Computed values

| formula | space group | system | functional | remark | result |
|---|---|---|---|---|---|
| amorphous Si₃N₄, surface groups: 4.3 NH₂/nm² + 4.3 NH/nm² | - | reaction Ru(tmm)(CO)3 → RuC7H6O3(NH2)* (in which the surface's Si-N bond parts, with what it took from the surface in brackets; Ru(tmm)(CO)3 = tricarbonyl(trimethylenemethane)ruthenium), 10 Pa gas pressure, 1.16 nm² cell | transition-state theory on optB88-vdW//r2SCAN+rVV10 | r2SCAN+rVV10 missed its lab check on sticking probabilities; its edge-sharing tetrahedra may be unusually reactive; one patch of a glass that a learned potential made; the product can fall back, so it assumes a further step that takes 1 s; the slab has a lower form; with estimated vibrations | log10 of the net rate per site in s⁻¹ at 150 °C, ignoring competing reactions -13.2; log10 of the net rate per site in s⁻¹ at 250 °C, ignoring competing reactions -11.2; log10 of the net rate per site in s⁻¹ at 350 °C, ignoring competing reactions -10.8; log10 of the net rate per site in s⁻¹ at 450 °C, ignoring competing reactions -11.4 |
| hydroxylated monoclinic HfO2(-111), with 2.3 terminal OH and 2.3 bridging OH per nm² | - | C atom (in C5HF6O2; bonded to 3 F and C; one of 2 alike) of reacted hexafluoroacetylacetone (enol) (split into C5HF6O2 (on Hf) and H (on O)), coverage 0.76 per nm² | r2SCAN on r2SCAN+rVV10 geometries | other products may be lower | Bader effective charge of carbon in the ground state 1.85 e; Q_Bader of C (final state, incl. core-hole charge) 0.90 e; ΔN_Bader of the adsorbate (core-hole state minus ground state, overestimates charge transfer) 0.11; spread of the C 1s initial-state shifts across like atoms (highest minus lowest) 0.21 eV |
| calcium monosilicide | Cmcm | point defect Caᵢ | RPBE + transition-state theory with r2SCAN vibrations | the same calculation in r2SCAN missed its lab check on diffusion in compounds; a lower path may exist | log10 D_d ∥ b (defect diffusivity in cm²/s, T = 300 °C) -11.6 |
| Q³ α-cristobalite SiO₂(101) surface (4.9 SiOH nm⁻²) | - | band of the bend of OH bonded to Mo (one mode per cell) at the reacting site after the step O-MoCl4* + H2O + H2O → O-MoCl3(OH)* + HCl + H2O (earlier: MoCl5 binds at O-H and loses Cl as HCl), lateral cell size 1.6 nm² | r2SCAN+rVV10 | such values missed their lab check in r2SCAN+rVV10; the product may have lower forms | ν̃_harm 857 cm⁻¹; harmonic wavenumber with deuterium substituted for hydrogen 629 cm⁻¹ |
| P21/c ZrO₂ doped with 6.25% Ge on cation sites, the dopants filling adjacent cation planes in turn perpendicular to the b axis of the polar phase | - | relaxed lattice, Zr₃₀Ge₂O₆₄ simulation cell | PBEsol | not checked against measurements | ε_∞ (mean) 5.25 |
| an extra Sn atom in amorphous AlN | - | charge +1, Fermi level at mid-gap, mean over cells' lowest sites | HSE06 on r2SCAN geometries | not checked against measurements; a learned potential made the glass; the glass settled further in some cells | insertion energy relative to an isolated Sn atom -0.68 eV |
| [W(OH)₄(H₂O)₂](aq) | - | distorted octahedral, triplet | B3LYP-D4/C-PCM with no outer waters | - | d_min(W–OH) 1.959 Å; longest W–OH bond length 2.017 Å; r_min(W–O_water) 2.243 Å; W–H2O bond length (max) 2.294 Å |
| amorphous InGaO_x (In/Ga = 1/1) | - | O atom (bonded to 1 In and 2 Ga; 3.34 Å from the defect) at an O vacancy holding two H (charge +2; as one H on metal and a hydroxyl; the missing O was bonded to 2 In and 1 Ga; nearest metals Ga at 1.9 Å, In at 2.3 Å, In at 2.3 Å, Ga at 3.6 Å and In at 3.7 Å) | r2SCAN | such values missed their lab check; a learned potential made the glass | ¹⁷O quadrupole coupling C_Q (eQV_zz/h) 5.28 MHz; asymmetry parameter η of the electric field gradient tensor 0.29 |
| magnesium oxide | Fm-3m | glide on (110) with slip vector 1/2[1-10], 2% in-plane biaxial tension (strain) | PBEsol on r2SCAN geometries | not checked against measurements | unstable stacking fault energy γ_usf with relaxation only normal to the slip plane 896 mJ/m² |
| clean (110)-oriented NiAl surface | - | O atom (bonded to C, and to Al of the surface; one of 2 alike) of intact adsorbed CO2, adsorbed at an areal density of 1.08/nm² | r2SCAN on r2SCAN+rVV10 geometries | at best metastable, as a reacted form is lower | Bader effective charge of oxygen in the ground state -1.33 e; Q_Bader of O (final state, incl. core-hole charge) -0.83 e; ΔN_Bader of the adsorbate (core-hole state minus ground state, overestimates charge transfer) 0.64 |
| amorphous InGaZnO4 (cooled at 270 K/ps) | - | O atom (bonded to 3 In and 1 Zn; 2.59 Å from the defect) at an O vacancy (charge +2; the missing O was bonded to 1 In and 2 Ga; nearest metals Ga at 1.6 Å, Ga at 2.1 Å, In at 2.3 Å, In at 3.3 Å and Zn at 3.6 Å) | r2SCAN | such values missed their lab check; a learned potential made the glass; includes a lasting rearrangement of the glass | ¹⁷O quadrupole coupling C_Q (eQV_zz/h) -2.62 MHz; asymmetry parameter η of the electric field gradient tensor 0.48 |
| a-InGaZnO (In:Ga:Zn = 4:2:3) | - | O atom (bonded to 2 In and 2 Zn; 3.72 Å from the defect) at interstitial H (charge -1; as a hydroxyl; nearest metals Zn at 2.6 Å, In at 2.6 Å, In at 2.7 Å, Ga at 2.8 Å and Ga at 3.1 Å) | LAK on r2SCAN geometries | such values missed their lab check; a learned potential made the glass; it may ionize in a larger cell; metals trap two of the electrons, and in HSE06 such forms are almost never as stable as charge +1; the sign means little, as η is near 1 | ¹⁷O quadrupole coupling C_Q (eQV_zz/h) 2.36 MHz |
| Mo(CH₂CHCH₂)₄* + O* → Mo(CH₂CHCH₂)₃* + CH₂CH(CH₂)O* step on the (110) surface of Mo | - | - | harmonic transition-state theory on r2SCAN+rVV10//rev-vdW-DF2 | the same calculation in rev-vdW-DF2 missed its lab check on barriers; only an estimate, as no saddle converged | common logarithm of the rate constant of the forward reaction in s⁻¹ per site, at 200 °C and unit coverages -12.2; common logarithm of the rate constant of the forward reaction in s⁻¹ per site, at 300 °C and unit coverages -8.0; common logarithm of the rate constant of the forward reaction in s⁻¹ per site, at 400 °C and unit coverages -5.1; log10(k_rev/s⁻¹) at 300 °C, per site at unit coverages -30.7 |
| 2H-WS2 | P63/mmc | interstitial Cr | r2SCAN+rVV10 with HSE06 band edges | a lower state may be missing; less sure for a partly filled d or f shell; a charge may not be stable | (2+/+) charge transition level above the VBM 0.05 eV; (2+/+) charge transition level below the CBM 1.53 eV |
| zinc telluride | F-43m | Lomer dislocation, 1/2⟨110⟩(001) slip system, line along ⟨110⟩, most stable core structure found, dipole array with a core–core distance of 21 Å | HSE06 on r2SCAN geometries | this method missed its lab check; the crystal between the cell's cores is strongly sheared | highest occupied level relative to the bulk VBM, over both cores (bulk band gap 2.24 eV) 0.92 eV; lowest unoccupied level relative to the bulk VBM (over both cores, bulk band gap 2.24 eV) 1.42 eV |
| w-GaN:Gd with Gd at 16.7% of cation sites | - | (0001) growth plane, +2% biaxial strain, one quasi-random Ga₄₀Gd₈N₄₈ simulation cell, free of domain walls | PBEsol | not checked against measurements | piezoelectric stress constant e33 1.61 C/m²; piezoelectric stress constant e31 -0.41 C/m²; piezoelectric stress constant e15 -0.21 C/m²; piezoelectric stress constant e31,f of a clamped thin film -1.06 C/m² |
| diamond cubic Si | Fd-3m | B on Si's site next to a vacancy of Si, charge 0, spin 1/2, about Cs symmetry, nucleus: B with 3 Si at 2.03 to 2.04 Å, part of the defect, 4.37 Å from the atom with the most spin | DD-PBE0 on HSE06 geometries | - | isotropic ¹¹B hyperfine coupling constant 0.87 MHz; A_dip(¹¹B) (A∥ = A_iso + 2A_dip) 0.78 MHz; ¹¹B quadrupolar coupling constant C_Q 3.97 MHz; integrated spin magnetization in the atom's Voronoi volume 0.007 electrons |
| neutral Si atom interacting with a neutral Sn atom in vacuum | - | interaction energy as a fraction of the bare internuclear repulsion, lowest state identified | scalar-relativistic r2SCAN | not checked against measurements | V(r)/[Z₁Z₂e²/(4πε₀r)] at a separation of 0.25 Å 0.187; V(r)/[Z₁Z₂e²/(4πε₀r)] at a separation of 0.3 Å 0.149; V(r)/[Z₁Z₂e²/(4πε₀r)] at a separation of 0.35 Å 0.121; V(r)/[Z₁Z₂e²/(4πε₀r)] at a separation of 0.4 Å 0.0975; V(r)/[Z₁Z₂e²/(4πε₀r)] at a separation of 0.5 Å 0.0650; V(r)/[Z₁Z₂e²/(4πε₀r)] at a separation of 0.6 Å 0.0457 |
| a-Al₂O₃ with a surface OH coverage of 7.2 per nm² | - | methanesulfonic acid adsorbed, lateral cell area: 1.11 nm² | r2SCAN+rVV10 | one patch of a glass that a learned potential made; the slab has a lower form | shortest oxygen–aluminum distance, from the molecule to the surface 1.93 Å; shortest hydrogen–oxygen distance, from the molecule to the surface 1.39 Å; largest relative O–H bond length change (elongation) in the adsorbed molecule 11 %; Bader charge of the adsorbate -0.10 e |
| the reaction C2* → 2 C* on N/Ti-terminated TiN(100) | - | - | r2SCAN+rVV10//rev-vdW-DF2 | the same calculation in rev-vdW-DF2 missed its lab check | E_TS − E_IS, with the adsorbed reactant as initial state 1.74 eV |
| Ca-substituted polar orthorhombic HfO₂ with Ca on 3.12% of cation sites and 1.56% of the O sites vacant to compensate it | - | (111) thin film, +1% epitaxial strain, one Hf₃₁CaO₆₃ SQS supercell, lowest unconstrained path found for ferroelectric switching of 32 f.u. | LDA | not checked against measurements | transition-state energy for polarization switching, relative to the initial polar state 45.4 meV per formula unit |
| amorphous GaZnO_x (Ga/Zn = 1/5) | - | O atom (bonded to 1 Ga and 2 Zn; to 4 Zn without the defect; 2.65 Å from the defect) at an O vacancy holding two H (charge 0; as two H on metals; the missing O was bonded to 2 Ga and 1 Zn; nearest metals Ga at 1.7 Å, Zn at 1.9 Å, Ga at 2.9 Å, Zn at 3.4 Å and Zn at 3.6 Å) | LAK on r2SCAN geometries | such values missed their lab check; a learned potential made the glass; includes a lasting rearrangement of the glass | ¹⁷O quadrupole coupling C_Q (eQV_zz/h) 4.11 MHz |
| gaseous GeCl3(OSiMe3)⁺ | - | doublet, cation of: trichloro(trimethylsiloxy)germane | ωB97X-D3(BJ) | - | Hirshfeld spin population on the trimethylsiloxo ligand 1 |
| transition state in the aqueous cleavage of the Ti-N bond of Ti(OH)3-NHTi(OH)3 (a cluster model of the oxidised surface of a nitride of Ti) by OH⁻ | - | 3 further explicit waters, etchant at 1 mol/L, hydrolysis; at this point: Ti-N breaks and H transfer | ωB97M-V/SMD//B3LYP-D4 | - | Wiberg bond index of the Ti–N bond to the leaving group 0.06; IAO charge on the central Ti atom 1.50 e; intrinsic atomic orbital (IAO) charge of the departing nitrogen -0.97 e |